Simulation summary

We ran HSE12s on BAl3P2As2 (space group Cmm2) and found that its calculated electronic band gap is 1.35 eV.
We ran SevenNet-0 (machine-learned potential) on Y2Pd12BiAs (space group I4/mmm) and found that its ΔEf is -0.55 eV atom⁻¹.